| crystal | space group | experiment | method | formation energy [eV per atom] |
|---|---|---|---|---|
| tetragonal Ni2AuAl | P4/mmm | - | r²SCAN | -0.4 |
| tetragonal Zr2Pt | I4/mcm | - | r²SCAN | -0.8 |
| triclinic C10H6CrO5 | P-1 | - | r2SCAN+rVV10 | -0.4 |
| rhombohedral LaPdAuIn | R3m | - | r²SCAN | -0.8 |
| orthorhombic YbPtIn4 | Cmcm | - | r²SCAN | -0.6 |
| C7H14O6 | C2 | - | r2SCAN+rVV10 | -0.5 |
| monoclinic La4BiSb2N2 | C2/m | - | r2SCAN+rVV10 | -1.3 |
| orthorhombic Sr3Pd2Au3 | Cmcm | - | r²SCAN | -0.7 |
| orthorhombic indium orthoarsenate (InAsO4) | Cmcm | InAsO4 (phase not stated): formation enthalpy = -233.8 kcal/mol (298 K) | r²SCAN | -1.6 |
| Zr2Sb | P-62m | - | r²SCAN | -0.7 |
| rhombohedral MgSc2SnO6 | R3 | - | r²SCAN | -3.0 |
| monoclinic CoRh2Ir8 | C2/m | - | r²SCAN | 0.0 |
| tetragonal Ba4BiSbN | I4mm | - | r2SCAN+rVV10 | -1.1 |
| Mg3NiPt12 | P4/mmm | - | r²SCAN | -0.5 |
| orthorhombic Rb4Au2BiP | Amm2 | - | r2SCAN+rVV10 | -0.5 |
| antiperovskite La3SnC | - | - | r²SCAN | -0.6 |